Simulation summary

rev-vdW-DF2 predicts that HfAuAg in P4/nmm (remark: doubtful: it includes the strain energy of another functional's geometry) has an E_form of -0.34 eV/atom.

DFT (PBEsol) predicts that a (11-20) slab of NbZr3N4 in R-3m (t_film = 4.8 Å) has a WF of 3.33 eV.

hybrid DFT (HSE06) predicts that barium on the potassium site (BaK) (next to 4 F and 2 H) in K2HF in P4/mmm (1 out of 16) (remark: doubtful: it includes the strain energy of another functional's geometry) has an energy of substitution of 1.06 eV.

HSE12s predicts that a (10-10) slab of AlTi2 in P63/mmc (t_film = 15.6 Å) has an average DOS within approximately ±0.2 eV of the Fermi level of 0.828 states/eV per atom.

DFT (r2SCAN) gives a neutral palladium vacancy defect (VPd) (next to 1 Al, 7 Au and 5 Pd) in AlAu5Pd6 in Immm (24-atom supercell) a mean outward NN displacement Δr around the defect of -0.059 angstrom and a maximum change in position of a host atom of 0.246 angstrom.

DFT (r2SCAN) predicts that a neutral Rh vacancy in Sc2RhZn in Fm-3m (32-atom cell, from the pure elements) has a formation energy E_f of 2.68 eV.

DFT (r2SCAN) predicts that V substituting for Sn in BaLa2SnO6 in P21/c (1 in 4) has a net spin magnetisation per cell of 1 μ_B and a max. atomic spin moment ms of 0.852 μ_B.

hybrid DFT (HSE06) gives a (10-11) slab of Mn3Cr2V4 in P-3m1 (t_film = 12.6 Å) a calculated band gap of 0.00 eV.

BEEF-vdW predicts that Ta2ZrHfSe8 in C2/m has an average DOS within approximately ±0.4 eV of the Fermi level of 0.389 states/eV per atom.

r2SCAN+D3(BJ) predicts that a neutral molybdenum vacancy defect (VMo) (site 4 of 4) in Mo4SSe5Te2 in P3m1 (36-atom supercell) has a mean outward NN displacement Δr around the defect of 0.010 angstrom and a maximum change in position of a host atom of 0.228 angstrom.

DFT (r2SCAN) gives a (110) slab of Au2ZrMg3 in Pmc21 (t_film = 8.1 Å) (remark: doubtful: it includes the strain energy of another functional's geometry) a surface formation energy of 1.26 J m⁻².

hybrid DFT (HSE06) gives a neutral Al-on-Nb antisite in TiNb2Mo4Al in R-3m (32-atom cell, from the pure elements) (remark: doubtful: it includes the strain energy of another functional's geometry) a formation energy E_f of -0.03 eV.

PBEsol+D3(BJ) predicts that a (010) slab of SnAg2Te3 in Fdd2 (t_film = 20.3 Å) has a CBM depth below vacuum of 4.62 eV.

DFT (r2SCAN) predicts that boron on the nitrogen site (BN) in AgIrBa2N in P4/mmm (1 out of 6) has an energy of substitution of 1.96 eV.

r2SCAN+D4 gives a (010) slab of ZnCd4SeTe4 in Cm (t_film = 6.7 Å) a CBM depth below vacuum of 3.64 eV.

MS1 gives BiCdCsBr6 in P312 a calculated band gap of 3.83 eV.

rev-vdW-DF2 gives a 2D form of MoWSnS6 in Cm (1 monolayer) a me* of 0.70 m_e.

hybrid DFT (HSE06) gives Co substituting for Fe in LiMgFeO3 in C2 (1 in 8) a calculated E_gap (HOMO-LUMO) of 2.718 eV, a net spin magnetisation per cell of 1 μ_B and a max. atomic spin moment ms of 4.142 μ_B.

DFT (r2SCAN) predicts that a (110) slab of Al5Co4Fe in P4/mmm (t_film = 4.0 Å) has an average DOS within approximately ±0.2 eV of the Fermi level of 0.524 states/eV per atom, a spin polarisation of the electronic states near the Fermi level of -16.33 % and a max. atomic spin moment ms of 2.650 μ_B.

PET-OMat-S (machine-learned potential) predicts that VPt8 in I4/mmm has a volume of 15.3 Å^3/atom.

SG4 gives a (100) slab of Cu2CaO3 in Pmmn (t_film = 4.1 Å) an ionization energy of 4.57 eV.

DFT (PBEsol) gives a neutral rhodium vacancy defect (VRh) in Pd3Rh in Pm-3m (32-atom supercell) an average DOS within approximately ±0.4 eV of the Fermi level of 1.711 states/eV per atom.

hybrid DFT (HSE06) predicts that a 2D form of FeGeOSe in Pca21 (thickness of 2 layers) (remark: not the ground state; doubtful: the cells may differ in a second way, such as a distortion that only some of them made, so their differences needn't come from the stated change) has an ionization energy of 5.16 eV.

DFT (r2SCAN) gives a (10-10) slab of MnBa3Sb2O6 in P-3m1 (t_film = 15.0 Å) an average DOS within approximately ±0.2 eV of the Fermi level of 0.169 states/eV per atom and a spin polarisation of the electronic states near the Fermi level of 23.94 %.